First-principles data

At the rMS-RPBEl level, a (11-20) slab of rhombohedral KBiSSe (R3m) (slab thickness = 10.4 Å) shows an E_vac − E_CBM of 2.77 eV.
According to HSE06, a neutral silver-on-selenium antisite (site 1 of 2) in monoclinic RbAg3Se2 (C2/m) (36-atom host supercell, chemical potentials taken from the elemental phases) (remark: doubtful: it includes the strain energy of another functional's geometry) has a defect formation energy of 2.63 eV.
At the HSE06 level, a neutral zinc-on-magnesium antisite (site 2 of 2) in tetragonal Mg3Cd2ZnTe6 (P-4m2) (48-atom host supercell, chemical potentials taken from the elemental phases) (remark: doubtful: it includes the strain energy of another functional's geometry) shows a defect formation energy of 0.88 eV.
According to PBEsol, the neutral magnesium self-interstitial in tetragonal Ba2MgAu4Ge3 (P-4m2) (30-atom simulation cell) has a DOS near EF (about ±0.4 eV) of 0.393 states/eV per atom.
According to PBEsol, the (11-20) surface of ScTlGeBr6 (P312) (14.0 Å film) has a surface formation energy of 0.16 J/m^2.
At the r²SCAN level, a (101) slab of tetragonal Cu2ZrF8 (I422) (slab thickness = 4.7 Å) shows a surface formation energy of 0.42 J/m^2.
At the HSE06 level, a neutral missing nickel atom in cubic ZrNiCuZn (F-43m) (32-atom host supercell, chemical potentials taken from the elemental phases) (remark: doubtful: it includes the strain energy of another functional's geometry) shows a defect formation energy of 0.96 eV.
According to HSE06, tetragonal MgZr4Cu (P4/mmm) has a DOS near EF (about ±0.4 eV) of 0.613 states/eV per atom.
According to r²SCAN, a rhodium-for-nickel substitution in tetragonal nickel tantalate (P42/mnm) (substituted fraction x = 1/4) has a substitutional energy of 2.10 eV.
At the r²SCAN level, double perovskite La2FeCoO6 (R-3) shows a V/N of 11.5 Å^3/atom.
At the PBEsol level, Ce2N2Se (P-3m1) shows a calculated direct band gap of 0.976 eV.
According to r2SCAN+SOC, a neutral Pd vacancy (site 1 of 2) in Ba8Pt2Pd3 (C2/m) (26-atom cell, from the pure elements) (remark: doubtful: it includes the strain energy of another functional's geometry) has a defect formation energy of 0.62 eV.
According to PBEsol, a neutral H vacancy in Ca2AsH (Cmcm) (32-atom cell) has a total magnetic moment per cell of 1 Bohr magnetons and a maximum local spin moment of 0.038 Bohr magnetons.
According to r2SCAN+rVV10, Hf5Te4 (I4/m) has a formation energy from the elements of -0.74 eV atom⁻¹.
According to r²SCAN, Cs8In4SeCl19 (I4/mmm) has a maximum local spin moment of 0.610 Bohr magnetons.
According to r²SCAN, a neutral N vacancy (site 1 of 2) in ZrNb4VN6 (R3) (48-atom cell, from the pure elements) has a defect formation energy of 3.08 eV.
At the r²SCAN level, a (110) slab of orthorhombic Cu2SiSeTe2 (Cmc21) (slab thickness = 12.1 Å) shows an IP of 4.99 eV.
At the evGW@r2SCAN level, neutral hydrogen at an interstitial site in orthorhombic sodium trithiophosphate (Cmc21) (32-atom simulation cell) shows a calculated gap between the highest occupied and lowest unoccupied levels of 2.900 eV.
According to HSE06, RbK2H2F (I4/mmm) has an a-axis length of 4.015 Å, a c-axis length of 16.99 Å, a density of 2.240 g/cm³, a mean NN distance of 2.811 Å and a closest atom–atom distance of 2.800 Å.
According to PBEsol, monoclinic Mg2Pd5Ag3Au2 (Cm) has a DOS near EF (about ±0.4 eV) of 0.373 states/eV per atom and a mixing enthalpy with respect to C2/m Mg2Pd5Au5 and C2/m Mg2Pd5Ag5 of -13.18 meV per atom.
At the HSE06 level, a phosphorus-for-nitrogen substitution in epsilon-tricobalt nitride (substituted fraction x = 1/6) (remark: doubtful: the cell isn't fully relaxed) shows a substitutional energy of -1.38 eV.
According to PBEsol, a (100)-cut slab of Ca2CuFeO3S (~8 Å thick, outermost Fe replaced by Co) has a magnetic moment of 0.47 μ_B/atom.
According to r²SCAN, a (010) slab of orthorhombic PdNiGeSi (Pmc21) (slab thickness = 17.8 Å) has a DOS near EF (about ±0.2 eV) of 0.409 states/eV per atom.
According to r²SCAN, the neutral nickel self-interstitial in trigonal Ni2In2Bi (P3m1) (30-atom simulation cell) has a maximum host-atom displacement of 0.198 Å.
At the HSE06 level, monoclinic La2PtSn2 (C2/m) (remark: doubtful: it includes the strain energy of another functional's geometry) shows a formation energy from the elements of -1.10 eV atom⁻¹.
According to r²SCAN, SrHfZr2N4 (R3m) has a DOS near EF (about ±0.4 eV) of 0.231 states/eV per atom.
At the vdW-DF level, a (110) slab of orthorhombic CaNiGa2 (Cmcm) (slab thickness = 11.2 Å) (remark: doubtful: it includes the strain energy of another functional's geometry) shows a surface formation energy of 1.09 J/m^2.
At the LDA (VWN) level, a (010)-cut slab of NbPd2 (thickness t ≈ 10 Å) shows a DOS near EF (about ±0.2 eV) of 0.887 states/eV per atom.
At the LDA level, the (11-20) surface of In2Ga2AsSb3 (P3m1) (11.0 Å film) shows an IP of 4.89 eV.
At the r²SCAN level, a (10-10) slab of trigonal Ag5Cu4 (P31m) (slab thickness = 12.4 Å) shows a mean NN distance of 2.566 Å, a slab thickness d between the centres of the outermost atoms of 11.23 Å and a closest atom–atom distance of 2.402 Å.
According to HSE06, a strontium-for-barium substitution in cubic Ba2ZrFeO6 (Fm-3m) (substituted fraction x = 1/6) (remark: doubtful: the run may have ended in a false, metastable or unconverged electronic or spin state) has a total magnetic moment per cell of 6 Bohr magnetons and a maximum local spin moment of 1.953 Bohr magnetons.
According to HSE06, a neutral nickel-on-tin antisite (next to 7 Ni) in monoclinic Ni7Sn8 (P2/m) (30-atom cell, Ni-rich growth conditions) (remark: doubtful: it includes the strain energy of another functional's geometry) has a defect formation energy of 1.48 eV.